Task: estimate the PBEsol result for a (010) slab of SrBaF2I2 (P21/m, No. 11) (slab thickness = 6.8 Å).
Answer: surface energy σ 0.3 J/m²

Task: estimate the PBEsol result for a (001) slab of marcasite FeTe2 (Pnnm, No. 58) (slab thickness = 9.6 Å).
Answer: surface energy σ 1.1 J/m²

Q: What does PBEsol+D3(BJ) give for a (110) slab of chalcopyrite GaCuTe2 (slab thickness = 8.5 Å) (remark: doubtful: it includes the strain energy of another functional's geometry)?
A: The surface energy σ is 0.7 J/m².

Task: estimate the PBEsol result for a (100) slab of ordered Ba0.8Sr0.2 (I4/m, No. 87) (slab thickness = 16.2 Å).
Answer: surface energy σ 0.4 J/m²